First-principles data

A free-standing [001] NW (diameter 0.48 nm) of copper dialuminide (CuAl$_{2}$) (#140) (6-atom Al$_{4}$Cu$_{2}$ repeat unit, axial transport at 300 K) was studied in r2SCAN (remark: not checked against measurements), where its conductance in the ballistic limit (Fermi energy shifted by -0.2 eV) equals 2.94 G₀, its conductance in the ballistic limit (Fermi energy shifted by -0.1 eV) equals 1.74 G₀, its conductance in the ballistic limit (Fermi energy shifted by +0.1 eV) equals 1.60 G₀ and its conductance in the ballistic limit (Fermi energy shifted by +0.2 eV) equals 3.89 G₀.
A free-standing [10$\bar{1}$0] NW (diameter 0.87 nm) of osmium (Os) (#194) (20 atoms per unit cell, T = 300 K, transport along the wire axis) was studied in RPBE on rescaled r2SCAN geometries (remark: not checked against measurements; functionals differ widely on its moments), where its conductance in the ballistic limit (Fermi energy shifted by -0.2 eV) equals 6.21 G₀, its conductance in the ballistic limit (Fermi energy shifted by -0.1 eV) equals 6.25 G₀, its conductance in the ballistic limit (Fermi energy shifted by +0.1 eV) equals 5.78 G₀ and its conductance in the ballistic limit (Fermi energy shifted by +0.2 eV) equals 7.45 G₀.
Within r2SCAN, a free-standing [100] NW (diameter 0.61 nm) of copper (Cu) (#225) (9 atoms per unit cell, T = 300 K, transport along the wire axis) (remark: not checked against measurements) is found to have a ballistic conductance G$_{b}$ of 5.49 G₀, a ballistic electrical conductance divided by cross-section area of 1.48 ×10¹⁵ S/m², a ballistic G/A as a fraction of the bulk value of 1.34 and a conductivity normalised by its bulk value at the same constant τ of 1.11.
Within RPBE on rescaled r2SCAN geometries, a free-standing [111] NW (diameter 0.81 nm) of iridium (Ir) (#225) (24 atoms per unit cell, T = 300 K, transport along the wire axis) (remark: not checked against measurements; functionals differ widely on its moments; the k-mesh may miscount a channel; very sensitive to the Fermi level) is found to have a ballistic conductance G$_{b}$ of 2.68 G₀, a ballistic electrical conductance divided by cross-section area of 0.397 ×10¹⁵ S/m², a ballistic G/A as a fraction of the bulk value of 0.212, a conductivity normalised by its bulk value at the same constant τ of 0.0309 and a percentage of ballistic conductance from the spin channel that dominates transport of 50 %.
A free-standing [111] NW (diameter 0.48 nm) of titanium mononitride (TiN) (#225) (14-atom Ti$_{7}$N$_{7}$ repeat unit, axial transport at 300 K) was studied in PBEsol on rescaled r2SCAN geometries (remark: not checked against measurements; another spin state competes), where its ballistic conductance G$_{b}$ equals 0.935 G₀, its ballistic electrical conductance divided by cross-section area equals 0.405 ×10¹⁵ S/m², its ballistic G/A as a fraction of the bulk value equals 0.304, its conductivity normalised by its bulk value at the same constant τ equals 0.0692 and its ratio of majority-spin to total ballistic conductance equals 54 %.
A free-standing [100] NW (diameter 0.83 nm) of IrAl (#221) (12-atom Al$_{6}$Ir$_{6}$ repeat unit, axial transport at 300 K) was studied in r2SCAN (remark: not checked against measurements), where its ballistic conductance G$_{b}$ equals 6.83 G₀, its ballistic electrical conductance divided by cross-section area equals 0.984 ×10¹⁵ S/m², its ballistic G/A as a fraction of the bulk value equals 3.05 and its conductivity normalised by its bulk value at the same constant τ equals 2.62.
Within PBEsol on rescaled r2SCAN geometries, a free-standing [100] NW (diameter 0.65 nm) of niobium metal (Nb) (#229) (6 atoms per unit cell, T = 300 K, transport along the wire axis) (remark: not checked against measurements; functionals differ widely on its moments; its moments gain little, and may vanish with more k-points) is found to have a ballistic conductance G$_{b}$ of 6.10 G₀, a ballistic electrical conductance divided by cross-section area of 1.46 ×10¹⁵ S/m², a ballistic G/A as a fraction of the bulk value of 0.740 and a conductivity normalised by its bulk value at the same constant τ of 0.871.
A free-standing [111] NW (diameter 0.8 nm) of rhodium metal (Rh) (#225) (24 atoms per unit cell, T = 300 K, transport along the wire axis) was studied in r2SCAN (remark: not checked against measurements; magnetic here, unlike the bulk, perhaps spuriously; very sensitive to the Fermi level), where its ballistic conductance G$_{b}$ equals 3.43 G₀, its ballistic electrical conductance divided by cross-section area equals 0.530 ×10¹⁵ S/m², its ballistic G/A as a fraction of the bulk value equals 0.240, its conductivity normalised by its bulk value at the same constant τ equals 0.0811 and its ratio of majority-spin to total ballistic conductance equals 69 %.
Within r2SCAN, a free-standing 1.16 nm diameter [110] nanowire of Al3Sc (Pm-3m) (36 atoms per repeat, as Al27Sc9, 300 K, current along the wire) (remark: not checked against measurements) is found to have a ballistic conductance G$_{b}$ of 5.26 G₀, a ballistic electrical conductance divided by cross-section area of 0.383 ×10¹⁵ S/m², a ballistic G/A as a fraction of the bulk value of 0.671 and a conductivity normalised by its bulk value at the same constant τ of 0.190.
A free-standing [001] NW (diameter 0.74 nm) of nickel monosilicide (NiSi) (#62) (20-atom Ni$_{10}$Si$_{10}$ repeat unit, axial transport at 300 K) was studied in RPBE on rescaled r2SCAN geometries (remark: not checked against measurements; partly reconstructed from the ideal cut; very sensitive to the Fermi level), where its conductance in the ballistic limit (Fermi energy shifted by -0.2 eV) equals 1.60 G₀, its conductance in the ballistic limit (Fermi energy shifted by -0.1 eV) equals 1.53 G₀, its conductance in the ballistic limit (Fermi energy shifted by +0.1 eV) equals 3.89 G₀ and its conductance in the ballistic limit (Fermi energy shifted by +0.2 eV) equals 3.11 G₀.
Within PBEsol on rescaled r2SCAN geometries, a free-standing [100] NW (diameter 1.56 nm) of gold (Au) (#225) (45 atoms per unit cell, T = 300 K, transport along the wire axis) (remark: not checked against measurements) is found to have a ballistic conductance G$_{b}$ of 17.3 G₀, a ballistic electrical conductance divided by cross-section area of 0.714 ×10¹⁵ S/m², a ballistic G/A as a fraction of the bulk value of 0.808 and a conductivity normalised by its bulk value at the same constant τ of 0.678.
A free-standing [100] NW (diameter 0.78 nm) of cobalt monosilicide (CoSi) (#198) (20-atom Co$_{10}$Si$_{10}$ repeat unit, axial transport at 300 K) was studied in RPBE on rescaled r2SCAN geometries (remark: not checked against measurements; functionals differ widely on its moments; another spin state competes), where its conductance in the ballistic limit (Fermi energy shifted by -0.2 eV) equals 2.58 G₀, its conductance in the ballistic limit (Fermi energy shifted by -0.1 eV) equals 1.91 G₀, its conductance in the ballistic limit (Fermi energy shifted by +0.1 eV) equals 2.18 G₀ and its conductance in the ballistic limit (Fermi energy shifted by +0.2 eV) equals 2.22 G₀.
A free-standing 1.21 nm diameter [2-1-10] nanowire of Ru (P63/mmc) (23 atoms per repeat, 300 K, current along the wire) was studied in PBEsol + non-self-consistent spin-orbit coupling on rescaled r2SCAN geometries (remark: not checked against measurements; functionals differ widely on its moments; its moments gain little, and may vanish with more k-points), where its conductance in the ballistic limit (Fermi energy shifted by -0.2 eV) equals 19.5 G₀, its conductance in the ballistic limit (Fermi energy shifted by -0.1 eV) equals 19.5 G₀, its conductance in the ballistic limit (Fermi energy shifted by +0.1 eV) equals 21.4 G₀ and its conductance in the ballistic limit (Fermi energy shifted by +0.2 eV) equals 22.7 G₀.
A free-standing [110] NW (diameter 0.61 nm) of zirconium mononitride (ZrN) (#225) (8-atom Zr$_{4}$N$_{4}$ repeat unit, axial transport at 300 K) was studied in PBEsol on rescaled r2SCAN geometries (remark: not checked against measurements), where its conductance in the ballistic limit (Fermi energy shifted by -0.2 eV) equals 2.93 G₀, its conductance in the ballistic limit (Fermi energy shifted by -0.1 eV) equals 1.30 G₀, its conductance in the ballistic limit (Fermi energy shifted by +0.1 eV) equals 1.42 G₀ and its conductance in the ballistic limit (Fermi energy shifted by +0.2 eV) equals 3.66 G₀.
A free-standing [100] NW (diameter 0.57 nm) of tungsten disilicide (WSi$_{2}$) (#139) (6-atom W$_{2}$Si$_{4}$ repeat unit, axial transport at 300 K) was studied in r2SCAN (remark: not checked against measurements; partly reconstructed from the ideal cut; gapped, so only thermal carriers conduct and the value is very unsure), where its ballistic conductance G$_{b}$ equals 0.541 G₀, its ballistic electrical conductance divided by cross-section area equals 0.167 ×10¹⁵ S/m², its ballistic G/A as a fraction of the bulk value equals 1.30 and its conductivity normalised by its bulk value at the same constant τ equals 0.663.
Within PBEsol + non-self-consistent spin-orbit coupling on rescaled r2SCAN geometries, a free-standing [110] NW (diameter 0.58 nm) of molybdenum disilicide (MoSi$_{2}$) (#139) (9-atom Mo$_{3}$Si$_{6}$ repeat unit, axial transport at 300 K) (remark: not checked against measurements; partly reconstructed from the ideal cut; gapped, so only thermal carriers conduct and the value is very unsure) is found to have a ballistic conductance G$_{b}$ of 0.0739 G₀, a ballistic electrical conductance divided by cross-section area of 0.0217 ×10¹⁵ S/m², a ballistic G/A as a fraction of the bulk value of 0.179 and a conductivity normalised by its bulk value at the same constant τ of 0.0680.
A free-standing [0001] NW (diameter 0.65 nm) of niobium disilicide (NbSi$_{2}$) (#180) (15-atom Nb$_{5}$Si$_{10}$ repeat unit, axial transport at 300 K) was studied in RPBE on rescaled r2SCAN geometries (remark: not checked against measurements; partly reconstructed from the ideal cut), where its ballistic conductance G$_{b}$ equals 2.83 G₀, its ballistic electrical conductance divided by cross-section area equals 0.647 ×10¹⁵ S/m², its ballistic G/A as a fraction of the bulk value equals 1.90 and its conductivity normalised by its bulk value at the same constant τ equals 1.55.
A free-standing [110] NW (diameter 0.49 nm) of rhodium aluminide (RhAl) (#221) (6-atom Al$_{3}$Rh$_{3}$ repeat unit, axial transport at 300 K) was studied in PBEsol + non-self-consistent spin-orbit coupling on rescaled r2SCAN geometries (remark: not checked against measurements), where its conductance in the ballistic limit (Fermi energy shifted by -0.2 eV) equals 2.90 G₀, its conductance in the ballistic limit (Fermi energy shifted by -0.1 eV) equals 1.58 G₀, its conductance in the ballistic limit (Fermi energy shifted by +0.1 eV) equals 1.08 G₀ and its conductance in the ballistic limit (Fermi energy shifted by +0.2 eV) equals 2.56 G₀.
A free-standing [111] NW (diameter 1.27 nm) of aluminum (Al) (#225) (55 atoms per unit cell, T = 300 K, transport along the wire axis) was studied in RPBE on rescaled r2SCAN geometries (remark: not checked against measurements), where its ballistic conductance G$_{b}$ equals 9.90 G₀, its ballistic electrical conductance divided by cross-section area equals 0.585 ×10¹⁵ S/m², its ballistic G/A as a fraction of the bulk value equals 0.401 and its conductivity normalised by its bulk value at the same constant τ equals 0.267.
Within PBEsol on rescaled r2SCAN geometries, a free-standing [100] NW (diameter 0.76 nm) of tungsten (W) (#229) (9 atoms per unit cell, T = 300 K, transport along the wire axis) (remark: not checked against measurements) is found to have a conductance in the ballistic limit (Fermi energy shifted by -0.2 eV) of 10.0 G₀, a conductance in the ballistic limit (Fermi energy shifted by -0.1 eV) of 12.2 G₀, a conductance in the ballistic limit (Fermi energy shifted by +0.1 eV) of 11.2 G₀ and a conductance in the ballistic limit (Fermi energy shifted by +0.2 eV) of 10.5 G₀.
Within r2SCAN on rescaled PBEsol geometries, a free-standing [110] NW (diameter 0.61 nm) of cobalt (Co) (#225) (7 atoms per unit cell, T = 300 K, transport along the wire axis) (remark: not checked against measurements; a lower magnetic state may have been missed) is found to have a conductance in the ballistic limit (Fermi energy shifted by -0.2 eV) of 5.82 G₀, a conductance in the ballistic limit (Fermi energy shifted by -0.1 eV) of 5.24 G₀, a conductance in the ballistic limit (Fermi energy shifted by +0.1 eV) of 6.00 G₀ and a conductance in the ballistic limit (Fermi energy shifted by +0.2 eV) of 6.57 G₀.
A free-standing 1.64 nm diameter [100] nanowire of CoSi2 (Fm-3m) (90 atoms per repeat, as Co30Si60, 300 K, current along the wire) was studied in RPBE on rescaled r2SCAN geometries (remark: not checked against measurements; partly reconstructed from the ideal cut; the k-mesh may miscount a channel), where its conductance in the ballistic limit (Fermi energy shifted by -0.2 eV) equals 11.7 G₀, its conductance in the ballistic limit (Fermi energy shifted by -0.1 eV) equals 10.0 G₀, its conductance in the ballistic limit (Fermi energy shifted by +0.1 eV) equals 8.95 G₀ and its conductance in the ballistic limit (Fermi energy shifted by +0.2 eV) equals 7.45 G₀.
Within r2SCAN, a free-standing [10$\bar{1}$0] NW (diameter 0.63 nm) of molybdenum phosphide (MoP) (#187) (12-atom Mo$_{6}$P$_{6}$ repeat unit, axial transport at 300 K) (remark: not checked against measurements; partly reconstructed from the ideal cut) is found to have a conductance in the ballistic limit (Fermi energy shifted by -0.2 eV) of 2.00 G₀, a conductance in the ballistic limit (Fermi energy shifted by -0.1 eV) of 2.00 G₀, a conductance in the ballistic limit (Fermi energy shifted by +0.1 eV) of 1.69 G₀ and a conductance in the ballistic limit (Fermi energy shifted by +0.2 eV) of 1.00 G₀.
A free-standing [010] NW (diameter 0.47 nm) of rhodium silicide (RhSi) (#62) (4-atom Rh$_{2}$Si$_{2}$ repeat unit, axial transport at 300 K) was studied in r2SCAN (remark: not checked against measurements; very sensitive to the Fermi level), where its conductance in the ballistic limit (Fermi energy shifted by -0.2 eV) equals 0.999 G₀, its conductance in the ballistic limit (Fermi energy shifted by -0.1 eV) equals 1.03 G₀, its conductance in the ballistic limit (Fermi energy shifted by +0.1 eV) equals 3.40 G₀ and its conductance in the ballistic limit (Fermi energy shifted by +0.2 eV) equals 4.02 G₀.